{"compound": "α-quartz SiO2(10-10) with 7.6 vicinal SiOH/nm²", "system": "band of the Si-O stretch of OH bonded to Si (the lower in wavenumber of 2 such; 3 modes per cell) at the reacting site before the step O-H* + HfCl4 → O-HfCl3* + HCl, A_cell = 1.3 nm²", "method": "rev-vdW-DF2", "mean bond length ⟨r⟩ of the stretching bonds [Å]": 1.648}